Crystal & Case & Theory & Remark & Piezoelectric tensor component d$_{31}$ [pm/V] & Piezoelectric tensor component d$_{32}$ [pm/V] & Piezoelectric tensor component d$_{15}$ [pm/V] & Piezoelectric tensor component d$_{24}$ [pm/V] \\
\hline
polar orthorhombic (Pca21) Hf0.5Zr0.5O2 with La on 12.5% of the cation sites, Ti on 6.25% of the cation sites and compensating vacancies on 3.12% of the O sites & stress-free, one quasi-random Hf13Zr13La4Ti2O62 cell, single domain, axis 1 the long one and 3 along the polarization as counted from fluorite & LDA & not checked against measurements; the polar phase is strongly distorted & 4.4 & -0.2 & 6.6 & 16.5 \\